With LDA, we obtain for InBiO2 (space group R-3m) a density of states within about 0.4 eV of the Fermi level of 0.134 states/eV per atom.

Calculations on neutral interstitial C in AgCu9 (space group Cmmm) (50-atom host supercell) with GGA-PBEsol yield a density of states within about 0.4 eV of the Fermi level of 0.295 states/eV per atom.

Calculations on Si substituting for P in In3GaPSb3 (space group R3m) (1 in 4) with LDA yield a density of states within about 0.4 eV of the Fermi level of 0.165 states/eV per atom.

With HSE, we obtain for a neutral Cu monovacancy (site 2 of 3) in PdCu5Zn6 (space group Cmmm) (36-atom host supercell) a density of states within about 0.4 eV of the Fermi level of 0.239 states/eV per atom.

With BEEF-vdW, we obtain for a Ba-for-Sr substitution in KSr2Nb3O9 (space group P-3m1) (1 of 4 replaced) a density of states within about 0.4 eV of the Fermi level of 0.216 states/eV per atom.

With r²SCAN, we obtain for neutral Al on the Fe site in Fe2AlGe (space group Pm-3m) (32-atom host supercell) a density of states within about 0.4 eV of the Fermi level of 0.630 states/eV per atom.

Calculations on La2Cu2Ga (space group C2/m) with WC yield a density of states within about 0.4 eV of the Fermi level of 0.901 states/eV per atom.

Calculations on Zr5Ge3 (space group P63/mcm) with LAK yield a density of states within about 0.4 eV of the Fermi level of 0.458 states/eV per atom.

With N12, we obtain for Ta3B2As (space group P63/mmc) a density of states within about 0.4 eV of the Fermi level of 0.221 states/eV per atom.

Calculations on LaPt4Al3 (space group C2/m) with GGA-PBEsol yield a density of states within about 0.4 eV of the Fermi level of 0.307 states/eV per atom.

With BLYP, we obtain for a F-for-O substitution in La3BiO (space group R-3m) (1 of 7 replaced) a density of states within about 0.4 eV of the Fermi level of 1.117 states/eV per atom.

With GGA-PBEsol, we obtain for Y3ZnAg2 (space group P-3m1) a density of states within about 0.4 eV of the Fermi level of 0.851 states/eV per atom and an energy of mixing from YAg and YZn in the Pm-3m structure of 0.230 meV/atom.

Calculations on a neutral Se monovacancy (site 2 of 4) in HfSnPt2Se8 (space group C2/m) (24-atom host supercell) with OFR2 yield a density of states within about 0.4 eV of the Fermi level of 0.238 states/eV per atom.

Calculations on a neutral native Zr interstitial in Mg2Zr2Ti (space group I4/mmm) (65-atom host supercell) with GGA-PBEsol yield a density of states within about 0.4 eV of the Fermi level of 0.795 states/eV per atom.

Calculations on a Pb-for-Al substitution (11-fold site) in delta-Al3Ni2 (1 of 18 replaced) with HISS yield a density of states within about 0.4 eV of the Fermi level of 0.199 states/eV per atom.

Calculations on Cd substituting for Al (10-fold site) in PdAl2 (space group Pnma) (1 in 16) with HISS yield a density of states within about 0.4 eV of the Fermi level of 0.121 states/eV per atom.